Calculated properties

defect chalcopyrite ZnGa2S4 (I-4) was studied in PBE0, where its a-axis lattice constant equals 5.341 Å and its unit-cell parameter c equals 10.405 Å. In experiments on it, a = 5.274, c = 10.44 Å (defect chalcopyrite, 298 K, structure uncertain).